First-principles data

cubic RhAsS (space group No. 198) by r²SCAN => ΔEf -0.74 eV/atom
tetragonal Cs2PdCl4F (space group No. 139) by PBEsol => ΔEf -1.51 eV/atom